A Pb atom occupying a Mo lattice site (Pb<sub>Mo</sub>) (next to 2 V and 6 W) in VW<sub>5</sub>Mo<sub>6</sub> (Immm, orthorhombic) (1-in-12 replacement) was studied in PET-OMAD-S (machine-learned potential), where its substitution energy equals 3.1 eV.
The (110) facet of Ru<sub>2</sub>NiAl<sub>3</sub> (P4/mmm, tetragonal) (thickness t = 8.4 Å) was studied in MGGAC, where its density of states within about 0.2 eV of the Fermi level equals 0.643 states/eV per atom.
Within N12, a neutral In monovacancy (V<sub>In</sub>) (site 1 of 2) in RbScIn<sub>2</sub>Cl<sub>6</sub> (R3, rhombohedral) (periodic cell with 30 atoms) is found to have a net spin moment of the cell of 0.998 μB and a largest spin moment on one atom of 0.333 μB.
Within rMS-RPBEl, the (110) facet of Sc<sub>2</sub>AsSb (P4/mmm, tetragonal) (thickness t = 8.4 Å) (remark: doubtful: it includes the strain energy of another functional's geometry) is found to have a surface energy of 0.5 J/m².
A neutral Al vacancy (site 1 of 3) in Sr2Zn3InAl4 (P-4m2) (30-atom cell) was studied in r2SCAN meta-GGA, where its mean outward shift of the defect site's first shell of neighbours equals -0.028 Å and its largest shift of a host atom equals 0.118 Å.
The (110) facet of La<sub>2</sub>Ti<sub>2</sub>O<sub>7</sub> (C2/m, monoclinic) (thickness t = 5.8 Å) was studied in vdW-DF2, where its ionization energy equals 6.5 eV.
Within rVV10, a neutral S monovacancy (V<sub>S</sub>) (site 2 of 6) in NbSnPtS<sub>6</sub> (P3m1, trigonal) (periodic cell with 36 atoms) is found to have a density of states within about 0.4 eV of the Fermi level of 0.261 states/eV per atom.
Within WC, Cu<sub>2</sub>GeTe<sub>3</sub> (Cc, monoclinic) is found to have a density of states within about 0.4 eV of the Fermi level of 0.253 states/eV per atom.
The (010) facet of AgCu<sub>5</sub> (Amm2, orthorhombic) (thickness t = 5.3 Å) was studied in HISS (remark: doubtful), where its density of states within about 0.2 eV of the Fermi level equals 0.323 states/eV per atom.
Within HSE06 hybrid DFT, Al<sub>5</sub>As<sub>3</sub>Sb<sub>2</sub> (R3m, rhombohedral) is found to have a theoretical smallest direct gap of 1.329 eV.
Within WC, a neutral Nb antisite on the Ge site (Nb<sub>Ge</sub>) (next to 8 Ge, 2 Nb, 1 Si and 3 Ti) in Ti<sub>3</sub>NbGe<sub>5</sub>Si<sub>3</sub> (P2, monoclinic) (periodic cell with 36 atoms) is found to have a density of states within about 0.4 eV of the Fermi level of 0.390 states/eV per atom.
Within TM, NpI<sub>3</sub> (Cmcm, orthorhombic) is found to have a magnetic moment of 1.0 μB per atom.
Within DFT-LDA, a Zr atom occupying an Y lattice site (Zr<sub>Y</sub>) (20-fold site) in Y<sub>3</sub>Ag<sub>2</sub>Al<sub>7</sub> (R-3m, rhombohedral) (16.7% Zr-doped) is found to have a density of states within about 0.4 eV of the Fermi level of 0.369 states/eV per atom.
Ca<sub>6</sub>Si<sub>2</sub>SO (C2/m, monoclinic) was studied in r2SCAN meta-GGA, where its formation energy equals -1.4 eV per atom.
A P atom occupying a Te lattice site (P<sub>Te</sub>) in Pd<sub>2</sub>BiTe<sub>3</sub> (P-3m1, trigonal) (1-in-18 replacement) was studied in r2SCAN meta-GGA, where its substitution energy equals 0.8 eV.
Within DFT (PBEsol), CrW<sub>5</sub>B<sub>8</sub> (C2, monoclinic) is found to have a formation energy of -0.3 eV per atom.
La substituting for Sr in SrO2 (Cmcm) (1 in 12) was studied in WC (remark: doubtful: it includes the strain energy of another functional's geometry), where its substitution energy equals -1.7 eV.
A neutral N monovacancy (V<sub>N</sub>) in Hf<sub>4</sub>ZrTiN<sub>6</sub> (P3, trigonal) (periodic cell with 36 atoms) was studied in HSE06 hybrid DFT, where its density of states within about 0.4 eV of the Fermi level equals 0.233 states/eV per atom.
TiAuAl (P-6m2) was studied in r²SCAN+SOC, where its density of states within about 0.2 eV of the Fermi level equals 0.699 states/eV per atom and its mean Fermi velocity equals 3.356 10⁵ m/s.
Within DFT (PBEsol), the (10-10) facet of TaFeGe (P-62m, hexagonal) (thickness t = 10.7 Å) is found to have a mean distance to the nearest neighbour of 2.446 Å, a distance between the film's outermost nuclei of 9.623 Å and a shortest distance between two atoms of 2.309 Å.
Within DFT (PBEsol), the (100) facet of Ag<sub>2</sub>CuSnTe<sub>4</sub> (I-42m, tetragonal) (thickness t = 12.2 Å) is found to have a mean distance to the nearest neighbour of 2.628 Å, a distance between the film's outermost nuclei of 12.22 Å and a shortest distance between two atoms of 2.528 Å.
Within WC, the (10-10) facet of Mg<sub>6</sub>Pt<sub>2</sub>Ag (P-3m1, trigonal) (thickness t = 4.0 Å) (remark: doubtful: it includes the strain energy of another functional's geometry) is found to have a surface energy of 1.1 J/m².
An As atom occupying a Se lattice site (As<sub>Se</sub>) in 2H-NbSe<sub>2</sub> (P6<sub>3</sub>/mmc, hexagonal) (1-in-16 replacement) was studied in rev-vdW-DF2 (remark: doubtful: the cells may differ in a second way, such as a distortion that only some of them made, so their differences needn't come from the stated change), where its density of states within about 0.4 eV of the Fermi level equals 0.725 states/eV per atom.
Within DFT (PBEsol), the (100) facet of YPdAs<sub>2</sub> (P4/nmm, tetragonal) (thickness t = 12.0 Å) (remark: doubtful: the cells may differ in a second way, such as a distortion that only some of them made, so their differences needn't come from the stated change) is found to have a surface energy of 1.2 J/m².